DFT results

trigonal Na2MnCrF7 [P3_121, #152] | r2SCAN+U | hole effective mass in the ab plane 32 m_e
Tl3Pr2NdTe6 [C2/m] | r2SCAN+rVV10 | effective mass of holes along c* 0.20 m_e | m*h,b 0.24 m_e | mh* along a 0.24 m_e
monoclinic NaWCl6 [C2/c, #15] | r2SCAN+U+rVV10 | m*h,b 4.9 m_e | effective mass of holes in the c direction 6.6 m_e | mh* along a 12 m_e
trigonal KCr(SO4)2 [P-3, #147] | r2SCAN+U | hole effective mass in the ab plane 11 m_e | effective mass of holes in the c direction 14 m_e
monoclinic CsYBeF6 [P2_1/m, #11] | r²SCAN | valence-band hole effective mass at an angle of 2° to a 7.6 m_e | m*h,b 24 m_e | hole effective mass at 2 degrees from the direction perpendicular to the ab plane 38 m_e
NaMnBrCl2 [Cmcm] | r2SCAN+U | mh* along a 0.55 m_e | effective mass of holes in the c direction 6.9 m_e
orthorhombic Ca2SiS4 [Ama2, #40] | r²SCAN | mh* along a 0.92 m_e | m*h,b 1.2 m_e | effective mass of holes in the c direction 2.4 m_e
monoclinic C12H6N4O2Zn [Pc, #7] | r2SCAN+rVV10 | valence-band hole effective mass at an angle of 13° to a 1.1 m_e | hole effective mass at 13 degrees from the direction perpendicular to the ab plane 2.0 m_e | m*h,b 40 m_e